Simulation summary

When Y2NiGe3 in P6/mmm (biaxial ε_∥ = -1.5%, (11-20) plane) is calculated with DFT-r2SCAN, the lattice parameter a is 8.080 angstrom, the lattice constant c is 4.019 angstrom, the mass density is 6.566 g/cm³, the mean nearest-neighbour (NN) spacing is 2.522 angstrom, the shortest center-to-vertex distance in the Y coordination polyhedron is 3.030 angstrom and the maximum first-shell Y–neighbour separation r_max is 3.171 angstrom.
When Cs2AuBi in Cmcm is calculated with DFT-HSE06, the lattice parameter a is 11.95 angstrom, the lattice constant b is 8.109 angstrom, the lattice constant c is 7.495 angstrom, the mass density is 6.145 g/cm³, the mean nearest-neighbour (NN) spacing is 3.237 angstrom and the shortest center-to-vertex distance in the Bi coordination polyhedron is 2.747 angstrom.
We ran DFT-r2SCAN on Ti4MnAu3 in P4/mmm and found that its lattice parameter a is 2.984 angstrom, its lattice constant c is 14.36 angstrom, its mass density is 10.87 g/cm³ and its mean nearest-neighbour (NN) spacing is 2.731 angstrom.
When CoRuCrO4 in Imma is calculated with PBE+U, the lattice parameter a is 5.673 angstrom, the lattice constant b is 6.118 angstrom and the lattice constant c is 8.803 angstrom.
We ran r2SCAN+rVV10 on Zr2HfS2Se4 in P3m1 (biaxial ε_∥ = +1.5%, (0001) plane) and found that its lattice parameter a is 3.792 angstrom, its lattice constant c is 18.13 angstrom, its mass density is 5.447 g/cm³, its mean nearest-neighbour (NN) spacing is 2.640 angstrom, its shortest center-to-vertex distance in the Hf coordination polyhedron is 2.563 angstrom and its maximum first-shell Hf–neighbour separation r_max is 2.688 angstrom.
We ran DFT-r2SCAN on Ni3Fe3Cu2 in Cmmm and found that its lattice parameter a is 6.884 angstrom, its lattice constant b is 7.346 angstrom, its lattice constant c is 3.569 angstrom, its mass density is 8.661 g/cm³ and its mean nearest-neighbour (NN) spacing is 2.472 angstrom.
When Au2Ag6Bi in Immm is calculated with DFT-r2SCAN, the lattice parameter a is 3.093 angstrom, the lattice constant b is 8.895 angstrom, the lattice constant c is 12.31 angstrom, the mass density is 12.26 g/cm³, the mean nearest-neighbour (NN) spacing is 2.854 angstrom and the shortest center-to-vertex distance in the Au coordination polyhedron is 2.914 angstrom.
We ran DFT-r2SCAN on RbRuS2 in C2/c (at 4.5 GPa) and found that its lattice parameter a is 6.798 angstrom, its lattice constant b is 10.83 angstrom, its lattice constant c is 5.422 angstrom, its mass density is 4.559 g/cm³, its mean nearest-neighbour (NN) spacing is 2.481 angstrom and its shortest center-to-vertex distance in the Rb coordination polyhedron is 3.221 angstrom.
When Co4NiVS8 in R3m (biaxial ε_∥ = +1%, (0001) plane) is calculated with DFT-r2SCAN, the lattice parameter a is 6.863 angstrom, the lattice constant c is 15.68 angstrom, the mass density is 4.686 g/cm³, the mean nearest-neighbour (NN) spacing is 2.207 angstrom, the shortest center-to-vertex distance in the Ni coordination polyhedron is 2.122 angstrom and the maximum first-shell Ni–neighbour separation r_max is 2.160 angstrom.
When Y3In3ZrTe8 in R-3m is calculated with DFT-r2SCAN, the lattice parameter a is 8.665 angstrom, the lattice constant c is 24.18 angstrom, the mass density is 5.461 g/cm³ and the mean nearest-neighbour (NN) spacing is 3.078 angstrom.
We ran DFT-PBEsol on YGe2TaO8 in I-4m2 (+4.5% strain applied along the [001] axis) and found that its lattice parameter a is 6.684 angstrom, its lattice constant c is 6.515 angstrom, its mass density is 6.196 g/cm³, its mean nearest-neighbour (NN) spacing is 1.843 angstrom, its shortest center-to-vertex distance in the Y coordination polyhedron is 2.182 angstrom and its maximum first-shell Y–neighbour separation r_max is 2.449 angstrom.
When α-Zn3P2 in P42/nmc (-1.2% uniaxial strain along [001]) is calculated with DFT-r2SCAN, the lattice parameter a is 8.064 angstrom, the lattice constant c is 11.18 angstrom, the mass density is 4.715 g/cm³, the mean nearest-neighbour (NN) spacing is 2.340 angstrom, the shortest center-to-vertex distance in the P coordination polyhedron is 2.312 angstrom and the maximum first-shell P–neighbour separation r_max is 2.581 angstrom. In experiments on unstrained Zn3P2 (tetragonal D5_9 type, P42/nmc), the density is 4.55 g/cm³. In experiments on unstrained Zn3P2 (tetragonal, P42/nmc), a = 8.1, c = 11.45 Å.